Computed values

HSE06, as a correction to r2SCAN+rVV10 run on BaMg2P2 (P-3m1), (11-20)-oriented surface, against: water finished: HSE06-calculated ionization energy (IE) = 4.38 eV, depth of the HSE06 conduction band minimum below the vacuum level = 2.59 eV
HSE06, as a correction to r2SCAN+rVV10 run on WSb2O6 (Fmm2), (100)-oriented surface finished: HSE06-calculated ionization energy (IE) = 7.49 eV, electron affinity χ of the lowest-energy surface calculated with HSE06 = 4.36 eV
HSE06, as a correction to r2SCAN run on ordered CuIn0.5Al0.5Se2 (I-4), (110)-oriented surface finished: HSE06-calculated ionization energy (IE) = 5.83 eV, depth of the HSE06 conduction band minimum below the vacuum level = 4.23 eV
HSE06, as a correction to r2SCAN+rVV10 run on Zn2SnSiP4 (I-4), (110) surface finished: HSE06-calculated ionization energy (IE) = 5.78 eV, depth of the HSE06 conduction band minimum below the vacuum level = 3.85 eV
HSE06, as a correction to r2SCAN+rVV10 run on scheelite-type HfGeO4, (001)-oriented surface finished: HSE06-calculated ionization energy (IE) = 8.85 eV, depth of the HSE06 conduction band minimum below the vacuum level = 2.60 eV
HSE06, as a correction to r2SCAN+rVV10 run on SnSe2 (I-42d), (101)-oriented surface (remark: about 0.6 eV more on a face of like energy) finished: HSE06-calculated ionization energy (IE) = 5.88 eV, depth of the HSE06 conduction band minimum below the vacuum level = 3.88 eV; vs experimental value: SnSe2 (P-3m1): electron affinity = 5.18 eV (n-type)
HSE06, with the vacuum from r2SCAN+rVV10 run on AlAsO4 (I-4), (100) surface finished: HSE06-calculated ionization energy (IE) = 11.47 eV, depth of the HSE06 conduction band minimum below the vacuum level = 4.83 eV
HSE06, as a correction to r2SCAN+rVV10 run on chalcopyrite-type CuInTe2, (110)-oriented surface, atoms: as cut finished: HSE06-calculated ionization energy (IE) = 4.89 eV, depth of the HSE06 conduction band minimum below the vacuum level = 3.68 eV